First-principles data

Formula; Symmetry; Functional; IPA optical dielectric constant; Abbe number; Polarization anisotropy of the absorption onset [eV]; Theoretical maximum solar cell efficiency for a film 500 nm thick [%]; α at λ = 589 nm [per μm]
NaAlSi2C3; P63/mmc; r2SCAN+rVV10 with independent particles and HSE06's gap; 6.20; 19.8; 0.64; 0.5; 0.00